Crystal, Space group, Case, Theory, Remark, Surface energy γ [J m⁻²], measured
Ag, -, "(111) facet, d_slab = 4.7 Å", SCC-DFTB (tight binding), -, 1.0, Ag (Fm-3m): mean surface energy = 1.14 J/m² (crystal-vapor)
VNbC2, P-6m2, "(11-20) facet, d_slab = 4.4 Å", PET-OMat-S (machine-learned potential), -, 2.5, -
Ga2AlAs3, Imm2, "(100) facet, d_slab = 10.2 Å", PBE, -, 0.6, -
Ta2NbCo9, P-3m1, "(0001) surface, 12.6 Å film", PET-OMat-S (machine-learned potential), -, 2.4, -
NiCo2Ge2, P3m1, "(11-20) facet, d_slab = 3.8 Å", PW91, doubtful: it includes the strain energy of another functional's geometry, 1.4, -
stannite Cu2CdGeSe4, I-42m, "(100) facet, d_slab = 11.5 Å", PET-MAD-S 1.6 (machine-learned potential), -, 0.7, -
Pb2TeS, R-3m, "(11-20) facet, d_slab = 6.7 Å", LDA, doubtful: it includes the strain energy of another functional's geometry, 0.6, -
NiAs-type SnCu, P63/mmc, "(10-10) surface, 10.7 Å film", PBEsol, -, 1.0, -
Ga3Al2As2Sb3, R3m, "(11-20) facet, d_slab = 4.3 Å", LDA, doubtful: it includes the strain energy of another functional's geometry, 0.6, -
AlBAs2, R3m, "(11-20) surface, 9.2 Å film", r2SCAN, doubtful: it includes the strain energy of another functional's geometry, 0.7, -
Ce2O2Te, I4/mmm, "(101) surface, 3.9 Å film", PBE+D3(BJ), -, 1.0, -
L12 Ni3Fe, Pm-3m, "(111) facet, d_slab = 4.1 Å", EAM (force field), -, 1.7, -